* Ag(111) with adsorbed MoO2Cl2 and no other surface species or termination layer, molecular adsorption, coverage 0.87 nm⁻²: rev-vdW-DF2 shortest bond length between an Mo atom of the adsorbate and an Ag atom of the surface 2.98 Å